We ran GGA-PBEsol on ZrFe4Ge2 in P42/mnm and found that its calculated band gap is 0.00 eV.
When Pt5Al (0 1 0) in No. 65 (11.7 Å thick film) is calculated with HSE, the work function is 5.50 eV.
We ran HSE on LaIr2B2C (1 0 0) in No. 139 (5.8 Å thick film) and found that its calculated band gap is 0.00 eV.
When a nickel-on-platinum substitution (next to 3 Mg and 6 Sn) in MgPtSn in No. 189 (1-in-9 replacement) is calculated with r2SCAN+rVV10, the substitution energy is 0.91 eV.
We ran MACE-MPA-0 (machine-learned potential) on Na3GaI4 in I4/mmm and found that its shear modulus (Hill average) is 7.65 GPa, its Young's modulus (Hill average) is 19.87 GPa, its elastic constant C11 is 32.29 GPa, its elastic constant C12 is 9.47 GPa, its elastic constant C13 is 8.10 GPa and its elastic constant C33 is 32.08 GPa.
We ran GGA-PBEsol on a lead-on-strontium substitution in Sr2CaInN in No. 123 (1-in-16 replacement) and found that its substitution energy is 0.87 eV.
We ran r²SCAN on a ruthenium-on-silicon substitution (site 1 of 2) in kyanite (Al2SiO5) (1-in-4 replacement) and found that its substitution energy is 8.61 eV.
When Rb2VCl3F (1 0 0) in No. 71 (10.5 Å thick film) is calculated with HISS (remark: not the ground state), the largest spin moment on one atom is 2.438 μB.
We ran HSE on the (010) surface of NaGaO2 in Pna21 (7.2 Å film) and found that its electron affinity is 2.74 eV.
We ran DFT-LDA on Ga2AlB2As5 (11-20) in No. 160 (7.5 Å thick film) and found that its calculated band gap is 0.85 eV.
We ran GGA-PBEsol on P substituting for Sb (6-fold site) in YPd6Sb4 in P-6m2 (1 in 12) and found that its density of states within about 0.4 eV of the Fermi level is 0.442 states/eV per atom.
We ran PET-OMat-S (machine-learned potential) on Mn3Co (0001) in No. 194 (7.8 Å thick film) and found that its surface energy is 2.65 J/m².